formula & symmetry & case & method & remark & result \\
\hline
CaAsP2 & C2/m & - & TPSS & - & density of states within about 0.4 eV of the Fermi level 0.068 states/eV per atom \\
ordered CdS$_{0.5}$Se$_{0.5}$ & P3m1 & neutral V$_{\mathrm{Cd}}$ (next to 3 S and 1 Se), vs. pure elements, 36 atoms/cell & PBEsol+D3(BJ) & doubtful: it includes the strain energy of another functional's geometry & formation energy 3.8 eV \\
Ga$_2$NP & P3m1 & neutral P$_{\mathrm{N}}$, -4.5% biaxial (0001) strain, 36-atom supercell, elemental reference states & MACE-MPA-0 (machine-learned potential) & - & formation energy 0.0 eV \\
ordered Hf$_{0.75}$Zr$_{0.25}$O$_2$ & Pmm2 & - & B3LYP & - & calculated widest gap near the Fermi level 6.389 eV; calculated gap between filled and empty levels 6.389 eV \\
(1 1 0)-oriented Al$_2$RhLi surface & Fm-3m & film 12.7 angstroms in thickness & GGA-PBEsol & - & mean distance to the nearest neighbour 2.540 Å; distance between the film's outermost nuclei 11.46 Å; shortest distance between two atoms 2.470 Å \\
Al2Si2O7 & C2/c & (001) surface, 8.8 Å film & PBE0@PBE & - & ionization energy 8.4 eV \\
Hf$_2$CO & R-3m & Ta$_{\mathrm{Hf}}$, 1 in every 14 substituted & GGA-PBEsol & - & substitution energy 1.3 eV \\
ε-InAu$_3$ & - & - & GGA-PBE & - & density of states within about 0.2 eV of the Fermi level 0.305 states/eV per atom \\